DFT results

Calculations on MgSc4C2S (P-6m2) with r2SCAN yield a field gradient Vzz (Mg) of -1.37 ×10²¹ V/m², a field gradient's asymmetry (Mg) of 0.00, a quadrupole coupling size (Mg) of 6.58 MHz, a highest NQR line (Mg) of 1.97 MHz, a field gradient Vzz (C) of 0.50 ×10²¹ V/m² and a field gradient's asymmetry (C) of 0.00.